Calculated properties

Formula & System & Theory & Remark & Result \\
\hline
Si2N2O glass & reaction Si-O + HCl → Si-Cl + H-O of one molecule with one Si-O bond, at one 1.64 Å bond picked as typical, with the attacked Si bonded to 1 O and 3 N, and the leaving O to 2 Si at an angle of 126° to the bond & r²SCAN on r²SCAN+rVV10 geometries & the same calculation in r2SCAN+rVV10 missed its lab check on reaction energies; a learned potential made the glass; other bonds change too & product-state energy with the free molecule plus empty glass as the zero of energy (negative = more stable) 1.53 eV \\
adsorbed copper cluster of 5 atoms on clean TaC(100) & lowest form found, unreacted with the surface & r²SCAN+rVV10 & this method missed its lab check & energy gain per atom on clustering of isolated adatoms (positive if clustering is favourable) 0.84 eV; energy required to detach a single atom from the cluster onto the bare surface as an isolated adatom 1.16 eV; E_form per atom (vs. bulk metal) 0.74 eV; E_bind per atom, free-atom reference (positive = stable) 3.39 eV; E_3 + E_2 − EN (adsorbed clusters, N the total number of atoms) 1.01 eV \\